{"formula": "ZnO", "case": "Mg-vacancy pair (MgZn–VZn), charge 0, spin 1, about C1 symmetry, nucleus: Zn with 4 O at 1.94 to 2.00 Å, 3.97 Å from the atom with the most spin", "xc": "r²SCAN on HSE06 geometries", "⁶⁷Zn quadrupolar coupling constant CQ [MHz]": 13.1, "integrated spin magnetization in the atom's Voronoi volume [electrons]": 0.013}
{"formula": "Si", "case": "Zn-vacancy pair (ZnSi–VSi), charge -2, spin 1, about C3v symmetry, nucleus: Zn with 3 Si at 2.38 Å, part of the defect, 3.58 Å from the atom with the most spin", "xc": "r²SCAN on HSE06 geometries", "⁶⁷Zn quadrupolar coupling constant CQ [MHz]": 52.8, "integrated spin magnetization in the atom's Voronoi volume [electrons]": 0.013}
{"formula": "monoclinic InGaZnO4", "sg": "P2/m, No. 10", "case": "Li-H pair (Li_Zn–H_i), Ga and Zn ordered in rows, charge +1, spin 1/2, about C1 symmetry, nucleus: Zn with 4 O at 1.93 to 1.98 Å, 2.53 Å from the atom with the most spin", "xc": "DD-PBE0 on HSE06 geometries", "⁶⁷Zn quadrupolar coupling constant CQ [MHz]": -7.35, "integrated spin magnetization in the atom's Voronoi volume [electrons]": 0.007}
{"formula": "Si2N2O", "sg": "Cmc21", "case": "Zn on Si's site, charge +1, spin 3/2, about C1 symmetry, nucleus: Zn with 1 O at 1.81 Å and 3 N at 1.92 to 1.97 Å, part of the defect, 1.97 Å from the atom with the most spin", "xc": "r²SCAN on HSE06 geometries", "remark": "not fully relaxed", "⁶⁷Zn quadrupolar coupling constant CQ [MHz]": -17.1, "integrated spin magnetization in the atom's Voronoi volume [electrons]": 0.069}
{"formula": "4H-SiC", "sg": "P63mc", "case": "Zn on Si's site, 4H polytype, charge -1, spin 1/2, on the hexagonal site of Si, about Cs symmetry, nucleus: Zn with 4 C at 2.00 to 2.17 Å, part of the defect, 2.17 Å from the atom with the most spin", "xc": "DD-PBE0 on HSE06 geometries", "⁶⁷Zn quadrupolar coupling constant CQ [MHz]": 44.2, "integrated spin magnetization in the atom's Voronoi volume [electrons]": 0.077}
{"formula": "GaN", "case": "Zn at the Ga position (ZnGa), charge 0, spin 1/2, about Cs symmetry, nucleus: Zn with 4 N at 1.98 to 2.15 Å, part of the defect, 2.15 Å from the atom with the most spin", "xc": "PBEsol on HSE06 geometries", "⁶⁷Zn quadrupolar coupling constant CQ [MHz]": 27.9, "integrated spin magnetization in the atom's Voronoi volume [electrons]": 0.032}